First-principles data

| Formula | Space group | System | Functional | Remark | Result | measured |
|---|---|---|---|---|---|---|
| Ti₂TaSn | P4₂/mmc, no. 131 | titanium-site manganese, 1/16 substitution | PET-OMat-S (machine-learned potential) | - | substitution energy 0.50 eV | - |
| V₄SiSe₈ | F-43m, no. 216 | (0 0 1) facet, film 14.9 angstroms in thickness | PBEsol+DMFT | - | largest lasting moment of a d shell in the paramagnet 0.991 μB; largest instantaneous moment of a d shell 2.041 μB; mass enhancement of the quasiparticles 2.196 | - |
| Mg₂NiS₂O₂ | Cmmm, no. 65 | - | PET-OMat-S (machine-learned potential) | - | bulk modulus 90 GPa | - |
| zircon-type ScAsO4 | I41/amd | - | HSE | - | formation energy -2.40 eV per atom | - |
| In₃Ga₃AlSb₇ | P1, no. 1 | neutral aluminum antisite on the indium site (site 1 of 3), 28-atom simulation cell, with respect to the elemental phases | GGA-PBEsol | doubtful: it includes the strain energy of another functional's geometry | formation energy -0.10 eV | - |
| chalcopyrite copper gallium disulfide | - | gallium-site gold, 12.5% Au doping | DFT-LDA | doubtful | net spin moment of the cell 0.002 μB | - |
| Sc₃Pd₂Al₃Si | P-62m, no. 189 | - | PET-MAD-S 1.6 (machine-learned potential) | - | lowest optical phonon at the zone centre (negative if imaginary) 114.1 cm⁻¹ | - |
| SrRhCoSi₂ | I-4m2, no. 119 | (1 0 0) facet, film 6.0 angstroms in thickness | LDA (VWN) | doubtful: it includes the strain energy of another functional's geometry | surface energy 1.72 J/m² | - |
| MoBr4 | C2/m | - | optB86b-vdW | doubtful: it includes the strain energy of another functional's geometry | formation energy -0.85 eV per atom | MoBr4 (phase not stated): formation enthalpy = -321 kJ/mol, or -0.665 eV/atom |
| Cd2Zn4S2Te3Se | C2 | - | GGA-PBEsol | - | volume 23.1 Å³ per atom | - |
| Ta3V2C5 | - | (100) film, about 9 Å thick ({211} on the underlying cubic axes), with Hf for the outermost Ta | r²SCAN | - | calculated band gap 0.00 eV | - |
| ZrVSi₂O₇ | C2, no. 5 | neutral vacant oxygen site (site 3 of 4), supercell size: 33 atoms | r²SCAN | - | net spin moment of the cell 8.999 μB; largest spin moment on one atom 2.567 μB | - |
| VMn5Ga4 | P4/mmm | (101) surface, 11.1 Å film | WC | doubtful | net magnetic moment 1.04 μB per atom | - |
| Cd₃STe₂ | P3m1, no. 156 | (11-20) facet, film 6.6 angstroms in thickness | WC | doubtful: it includes the strain energy of another functional's geometry | surface energy 0.33 J/m² | - |
| Ta₃MoC₂ | P3m1, no. 156 | neutral vacant tantalum site (site 2 of 3), 24-atom simulation cell, with respect to the elemental phases | MS0 | doubtful: it includes the strain energy of another functional's geometry | formation energy 4.85 eV | - |
| alpha-Cu3V2O8 | P-1 | - | DFT-LDA | - | density of states within about 0.4 eV of the Fermi level 0.490 states/eV per atom; spin polarisation near the Fermi level -2.48 %; largest spin moment on one atom 0.067 μB | - |
| Sc₃AsTe₂ | C2/c, no. 15 | - | r2SCAN+SOC | doubtful: it includes the strain energy of another functional's geometry | formation energy -1.43 eV per atom | - |
| Sc₃As₂Se | Immm, no. 71 | - | r²SCAN | - | volume 20.5 Å³ per atom | - |
| La4Bi2AsN2 | C2/m | Sb substituting for Bi, 1 in 6 | GGA-PBEsol | - | density of states within about 0.4 eV of the Fermi level 0.347 states/eV per atom | - |
| NiPt₃Ge₂ | Pmc2₁, no. 26 | - | SOGGA | doubtful: it relaxed to a cell whose proportions differ from the given one's by over 8% | formation energy -0.36 eV per atom | - |
| Cu4ZrS4 | I-42m | (001) surface, 16.0 Å film | r²SCAN | - | electron affinity 4.52 eV | - |
| Pd2Cu | I4/mmm | - | PET-OMat-S (machine-learned potential) | - | formation energy -0.09 eV per atom | - |
| BaMgAuZn | R3m, no. 160 | - | DFT-LDA | - | density of states within about 0.2 eV of the Fermi level 0.528 states/eV per atom; mean Fermi velocity 5.923 10⁵ m/s | - |
| BaSrBiSbO₆ | R3, no. 146 | - | r²SCAN | - | lattice constant a 6.049 Å; lattice constant c 14.47 Å | - |